Simulation summary

an SnS-type monolayer of PbGeSSe (Ge and Se above, Pb and S below), uniform polarization reversal at fixed lattice; r²SCAN (remark: not checked against measurements); switching barrier 122.19 meV per 4-atom cell
an SnS-type monolayer of SnGeSSe (Ge and S above, Sn and Se below), uniform polarization reversal at fixed lattice; r2SCAN+rVV10 (remark: not checked against measurements); switching barrier 514.83 meV per 4-atom cell
an SnS-type monolayer of SnSiSeTe (Si and Se above, Sn and Te below), uniform polarization reversal at fixed lattice; r²SCAN (remark: not checked against measurements; the gap closes away from the polar form, so it's sensitive to the k-mesh); switching barrier 819.70 meV per 4-atom cell
an SnS-type monolayer of SnSiSe2 (Si and Se above, Sn and Se below), uniform polarization reversal at fixed lattice; r2SCAN+rVV10 (remark: not checked against measurements; the gap closes away from the polar form, so it's sensitive to the k-mesh); switching barrier 620.10 meV per 4-atom cell
SnS-type Sn₂SeTe monolayer, SnSe side up and SnTe side down, fixed-lattice uniform reversal; GGA-PBEsol (remark: not checked against measurements); switching barrier 6.99 meV per 4-atom cell